First-principles data

orthorhombic Ni4PdCoFe2 (#51) (SL with (m, n) = (2, 2)) was studied in PBEsol, where its avg. distance from Co to its 12 NNs equals 2.481 angstrom.

TmPtSb (F-43m) was studied in LDA, where its net spin moment equals 0.52 μB/atom.